compound  system  functional  remark  core-level Ru 3d5/2 binding energy (from the Fermi level, calibrated to one measured line) [eV]  core-level Ru 3d5/2 binding-energy shift (relative to the substrate's own line) [eV]
Ru(0001) with 1 ML of H in fcc sites  surface Ru atom (bonded to 2 H and 9 Ru; level with the adsorbate-free surface's top heavy atom) beside reacted CF (turned into CHF (with H from the slab, on Ru)), adsorbate coverage of 0.99 per nm²  PBEsol ΔSCF on r2SCAN+rVV10 geometries  its lab check passed, but had no case like this; other products may be lower  279.82  -0.18